Computed values

We ran hybrid DFT (HSE06) on the Br_O defect in bixbyite In₂O₃ (charge +2, spin 1/2, about C1 symmetry, nucleus: In with 6 O at 2.13 to 2.28 Å, 2.28 Å from the atom with the most spin) (remark: the isotropic part lacks core polarization) and found that its isotropic ¹¹⁵In hyperfine coupling a is -57.4 MHz and its axial ¹¹⁵In hyperfine coupling b (A∥ = a + 2b) is -1.93 MHz.